First-principles data

compound; symmetry; theory; difference between the direct and fundamental band gaps (HSE06+SOC) [eV]; SOC-induced band gap narrowing (HSE06) [eV]
CuHg2InSe4; #121; HSE06 with spin-orbit coupling; 0.00; 0.10
NaCl-type CdS; -; HSE06 with spin-orbit coupling; 1.48; 0.00
Pb2AlTaO6; #225; HSE06 with spin-orbit coupling; 0.00; 0.39